DFT results

amorphous Al2O3 surface with F at an areal density of 7.2 atoms/nm², O atom (bonded to H and O; donating an H bond to F) of intact adsorbed H2O2, surface coverage 0.90 nm⁻² by PBEsol ΔSCF on r2SCAN+rVV10 geometries (remark: its lab check passed, but had no case like this; one small patch, and a learned potential made the glass; the surface is metastable, as it has a lower form; a bond of the surface opens; less sure, as electrons probably drifted into a level that the hole pulls down) -> core-level O 1s binding energy (from the vacuum level of the adsorbate-free surface, calibrated to one measured line) 541.00 eV, core-level O 1s binding-energy shift (relative to the substrate's own line) 3.26 eV
monoclinic HfO2 (P2_1/c, #14), defect pair of C at the O position and Sn at the Hf position, lowest-energy configuration for each charge state by DD-r2SCAN (remark: not checked against measurements) -> relaxation volume (charge +2, Fermi level at the valence band top) 5.4 Å³, relaxation volume (charge +2, Fermi level at the conduction band bottom) 7.9 Å³, slope of the formation energy with tensile biaxial strain in the (001) plane (charge +2, Fermi level at the valence band top) -70 meV/%, slope of the formation energy with tensile strain under uniaxial stress along [100] (charge +2, Fermi level at the valence band top) 125 meV/%
a regular Si-O bond near the interface of amorphous La2O3 on amorphous SiO2, 2.7 Å into the amorphous SiO2 from interface 1, total charge 0, reaction: among the atoms of Si-O + HF, a step that breaks La-F, La-O, La-O, La-O, La-F, O-Si and O-H and forms La-O, La-O, La-O, La-O, La-H, O-H and Si-F by r2SCAN (remark: one path at one site in one model; a more direct path may be much lower; may include a change elsewhere in the stack; the top is that of the reactants' approach, before the bond breaks; not checked against measurements) -> energy of the transition state relative to the neutral site alone and HF in the gas -0.49 eV
H2(ads) → 2 H(ads) on the Rh(111) surface with a preadsorbed MeCp coverage of 2.5 nm⁻², lateral cell area: 1.57 nm² by optB88-vdW//rev-vdW-DF2 (remark: not checked against measurements; an adsorbed state may be short-lived; only a state on top of the layer, and a chemisorbed one may have been missed; it may split as it lands) -> reaction energy (each species adsorbed separately) -0.61 eV